DFT results

clean Mo(110) surface, surface Mo atom (bonded to 10 Mo, and to Cl of the adsorbate; level with the adsorbate-free surface's top heavy atom; one of 10 alike) beside reacted WCl6 (split into Cl2W (on Mo) and 4 × Cl (on Mo)), θ = 0.89 nm⁻²
functional: r²SCAN ΔSCF on r²SCAN+rVV10 geometries
remark: its lab check passed, but had no case like this; other products may be lower
core-level Mo 3d5/2 binding energy (from the Fermi level, calibrated to one measured line): 227.75 eV
core-level Mo 3d5/2 binding-energy shift (relative to the substrate's own line): -0.15 eV
initial-state part of the Mo 3d5/2 shift (relative to the substrate's own line): -0.03 eV
final-state (screening) part of the Mo 3d5/2 shift (relative to the substrate's own line): -0.12 eV